| formula | system | functional | remark | k_stretch(Ti–N) for the nearest N [eV/Å²] | k_stretch(Ti–N) for the 2nd–3rd closest N atoms to Ti [eV/Å²] | Ti–N stretching force constant for the 4th nearest N atom [eV/Å²] |
|---|---|---|---|---|---|---|
| 2H-aluminum nitride | titanium on the aluminum site, neutral charge state with 1 unpaired electron | PBEsol | the force constants are rough; sensitive to a small gap between the defect's levels | 11.9 | 7.2 | 6.9 |